When Hg2Zn3SeTe4 (space group Imm2, no. 44) (-1.5% (001) biaxial strain) is calculated with DFT (LDA), the volume is 28.1 Å³/atom.

We ran DFT-PBE on Nb3Mn4RuC2 (space group P4/mbm) and found that its energy of formation is -0.08 eV/atom.

We ran PBE0@PBE on strontium zirconate (SrZrO3) (space group Pnma, no. 62) (-3% axial strain along [010] at fixed cross-section) and found that its calculated smallest direct gap is 6.498 eV.

When Sc2In2Al3N7 (space group R3m, no. 160) (-1.5% (0001) biaxial strain) is calculated with SevenNet-0 (machine-learned potential), the energy relative to the unstrained cell is 6.307 meV/atom and the mean in-plane stress, positive in tension is -6.510 GPa.

When TiSnSe4 (space group Imma, no. 74) is calculated with SCAN, the density of states within about 0.4 eV of the Fermi level is 0.262 states/eV per atom.

We ran DFT-PBEsol on ScInN2 (space group R-3m) (-2% biaxial strain in the (0001) plane) and found that its lattice constant a is 3.187 Å, its lattice constant c is 15.75 Å, its density is 6.754 g/cm³, its mean distance to the nearest neighbour is 2.241 Å, its shortest distance from N to its first shell of neighbours is 2.222 Å and its longest distance from N to its first shell of neighbours is 2.299 Å.

We ran PET-MAD-S 1.6 (machine-learned potential) on Si2GeSn (space group Pmm2, no. 25) (under +4.5% shear between [100] and [001]) and found that its energy relative to the unstrained cell is 7.586 meV/atom and its shear stress is 2.223 GPa.

When diamond cubic silicon (space group Fd-3m, no. 227) is calculated with hybrid DFT (HSE06), the calculated band gap is 1.25 eV. Experiment gives Si (Fd-3m) a band gap of 1.12 eV (adamantine, 300 K).

We ran DFT-PBE on phase III potassium nitrate and found that its mean electron mass is 2.60 m_e.

When Hf2V2Si3Ge (space group Pm, no. 6) is calculated with DFT-PBEsol, the density of states within about 0.2 eV of the Fermi level is 0.556 states/eV per atom.

When InAgTi2O6 (space group I-42m, no. 121) is calculated with DFT (r2SCAN), the hole mass (harmonic mean over directions) is 2.148 m_e.

We ran SevenNet-l3i5 (machine-learned potential) on Cr4GaSe8 (space group F-43m) and found that its lowest optical phonon at the zone centre (negative if imaginary) is 76.98 cm⁻¹.